Calculated properties

Calculations on triclinic Au2FeCoF12 in P-1 with LDA+U (remark: doubtful: it includes the strain energy of another functional's geometry) yield a mixing enthalpy with respect to P-1 AuCoF6 and P-1 AuFeF6 of 1.057 meV/atom.